DFT results

We ran r2SCAN on LiMgMn$_{2}$Ge$_{2}$ (space group No. 99) and found that its magnetisation μ₀M with spins free to rotate is 0.41 T and its stabilisation of the most favourable collinear or non-collinear magnetic structure with respect to FM is 158 meV per magnetic atom.

When K$_{3}$OsNb$_{2}$O$_{9}$ (space group No. 164) is calculated with r2SCAN, the magnetisation μ₀M with spins free to rotate is 0.00 T and the net moment per magnetic atom from an unconstrained noncollinear calculation is 0.00 μB.

When MgMn$_{3}$O$_{4}$ (space group No. 215) is calculated with r²SCAN+U, the magnetisation μ₀M with spins free to rotate is 0.00 T and the net moment per magnetic atom from an unconstrained noncollinear calculation is 0.00 μB.

We ran r²SCAN+U on Fe$_{3}$CrO$_{6}$ (space group No. 206) and found that its magnetisation μ₀M with spins free to rotate is 0.00 T and its stabilisation of the most favourable collinear or non-collinear magnetic structure with respect to FM is 100 meV per magnetic atom.

When Na$_{3}$Mn$_{3}$Si$_{2}$O$_{10}$ (space group No. 6) is calculated with r²SCAN+U, the magnetisation μ₀M with spins free to rotate is 0.00 T and the net moment per magnetic atom from an unconstrained noncollinear calculation is 0.00 μB.

We ran r²SCAN+U on BaFe$_{4}$O$_{4}$(AsO$_{4}$)$_{2}$ (space group No. 160) and found that its magnetisation μ₀M with spins free to rotate is 0.00 T and its net moment per magnetic atom from an unconstrained noncollinear calculation is 0.00 μB.

When Na$_{9}$Li$_{4}$Fe$_{3}$Zr$_{3}$Ti$_{5}$O$_{27}$ (space group No. 1) is calculated with r2SCAN, the magnetisation μ₀M with spins free to rotate is 0.00 T and the net moment per magnetic atom from an unconstrained noncollinear calculation is 0.00 μB.

We ran r²SCAN+U on Li$_{4}$MnO$_{3}$ (space group No. 194) and found that its magnetisation μ₀M with spins free to rotate is 0.00 T and its net moment per magnetic atom from an unconstrained noncollinear calculation is 0.00 μB.

We ran r2SCAN on Ca5Fe6O14 (space group R-3) and found that its magnetisation μ₀M with spins free to rotate is 0.00 T and its net moment per magnetic atom from an unconstrained noncollinear calculation is 0.00 μB.

When PbCuO2 (space group P-3m1) is calculated with r²SCAN+U+rVV10, the magnetisation μ₀M with spins free to rotate is 0.00 T and the net moment per magnetic atom from an unconstrained noncollinear calculation is 0.00 μB.

We ran r2SCAN on MnFeSc$_{2}$O$_{6}$ (space group No. 157) and found that its magnetisation μ₀M with spins free to rotate is 0.00 T and its stabilisation of the most favourable collinear or non-collinear magnetic structure with respect to FM is 159 meV per magnetic atom.

We ran r²SCAN+U on Fe$_{2}$MoO$_{6}$ (space group No. 5) and found that its magnetisation μ₀M with spins free to rotate is 0.00 T and its net moment per magnetic atom from an unconstrained noncollinear calculation is 0.00 μB.